Calculated properties

According to rev-vdW-DF2, an ordered monolayer of the amine C6H7N (R-NH2 → RNH2*, R = phenyl) on clean nickel (111) surface (molecular coverage 3.21 nm⁻², 1 per periodic cell) has an average number of bonds between adsorbate and surface, Nb of 1 per molecule and a bond distance between the adsorbate N and the surface Ni of 2.06 Å.
According to r2SCAN+rVV10, HBr on the bare Ge(111) (2×2) adatom–rest-atom surface (undissociated, 0.60 molecules/nm²) (remark: at best metastable, as a reacted form is lower in r2SCAN+rVV10) has a d_min(H_ads-Ge_surf) of 2.16 Å and a largest change in d(Br–H) from the free to the adsorbed molecule of 0.083 Å.
According to DD-PBE0 on HSE06 geometries, a pair made of lanthanum replacing zirconium and silicon replacing zirconium in monoclinic ZrO2 (charge 0, spin 1/2, about C1 symmetry, nucleus: Zr with 7 O at 2.03 to 2.24 Å, 2.22 Å from the atom with the most spin) (remark: a lower, rearranged state exists) has an e²qQ/h (⁹¹Zr) of 29.8 MHz and an integrated spin magnetization in the atom's Voronoi volume of -0.008 electrons.
According to PBEsol on HSE06 geometries, bismuth replacing tin in cassiterite (SnO2) (charge 0, spin 1/2, about D2h symmetry, nucleus: Sn with 6 O at 2.04 to 2.08 Å, 3.78 Å from the atom with the most spin, mean of 4 alike) has an integrated spin magnetization in the atom's Voronoi volume of 0.005 electrons.